- Pt2Au19Cu14 [P1], close pair: DFT-LDA (remark: doubtful: it includes the strain energy of another functional's geometry) pair interaction energy (negative = attractive) 0.278 eV
- Be1 Te9 Zn8 [#8], middle pair: r2SCAN meta-GGA pair interaction energy (negative = attractive) -0.046 eV
- Ru4Al7Sb [P-1], far pair: GAM (remark: doubtful: it includes the strain energy of another functional's geometry) pair interaction energy (negative = attractive) -0.524 eV
- Cd1 In11 Sc2 Y2 [#8], closely spaced dopants: HSE06 hybrid DFT (remark: doubtful: it includes the strain energy of another functional's geometry) pair interaction energy (negative = attractive) -0.108 eV
- Au1 Ga2 Mg11 Zn2 [#1], middle pair: GGA-PBEsol (remark: doubtful: the cell, or its vacuum, may be too small for this result) pair interaction energy (negative = attractive) -0.154 eV
- C9 La1 W8 [#160], pair in the far arrangement: BEEF-vdW (remark: doubtful: it includes the strain energy of another functional's geometry) pair interaction energy (negative = attractive) -0.879 eV
- Nb2PtRh5 [Fmm2], close pair: r2SCAN meta-GGA pair interaction energy (negative = attractive) 0.101 eV
- Ag4Te11SI4 [P1], middle pair: SOGGA (remark: doubtful: it includes the strain energy of another functional's geometry) pair interaction energy (negative = attractive) -0.039 eV
- Ag1 Au5 Ga6 Zn3 [#189], closely spaced dopants: r²SCAN+SOC (remark: doubtful: it includes the strain energy of another functional's geometry) pair interaction energy (negative = attractive) 0.051 eV
- Na2 Pb25 Se27 [#107], middle pair: CHGNet 0.3.0 (machine-learned potential) pair interaction energy (negative = attractive) 0.069 eV
- I1 S8 Se18 [#1], pair in the far arrangement: rVV10 (remark: doubtful) pair interaction energy (negative = attractive) -0.333 eV
- Ag2 Al9 Fe1 Ti4 [#8], pair in the far arrangement: rMS-RPBEl (remark: doubtful: it includes the strain energy of another functional's geometry) pair interaction energy (negative = attractive) 0.387 eV